Calculated properties

formula; symmetry; method; remark; ω_max(Γ) [1/cm]
Fe₅Zn; Cmmm, no. 65; MACE-MPA-0 (machine-learned potential); without LO-TO splitting; 275